formula & space group & theory & dE_g/dP [meV/GPa] & theoretical bandgap volume deformation potential α$_{V}$ [eV] & theoretical a$_{V}$ (lowest direct gap) [eV] & bulk modulus of elasticity [GPa] \\
\hline
C22H30N2O12 & P-1 & r²SCAN+rVV10 & -17.1 & 0.28 & 0.31 & 16.6 \\